DFT results

BaZrS3 [#194] by DFT-LDA → lowest ω_opt(Γ) (< 0 if imaginary) -28.89 cm^-1
Pb2BiNbO6 [#123], using the Ba2BiNbO6 cell parameters by GGA-PBEsol → electronic DOS in a window of about ±0.2 eV centered on the Fermi energy 0.192 states/eV per atom
beta-Ge3N4 [#176], -3.6% biaxial strain in (0001), no Poisson relaxation by HSE06@PBE → theoretical energy gap 4.34 eV
Ba2TiSnO6 [P4/mmm], +3% biaxial strain in the (110) plane, other dimensions held by GGA-PBEsol (remark: doubtful) → strain-induced change in total energy 25.57 meV atom⁻¹